| compound | space group | method | atomic volume [Å^3/atom] |
|---|---|---|---|
| AlCsTe<sub>2</sub> | C2/c | r2SCAN+rVV10 | 40 |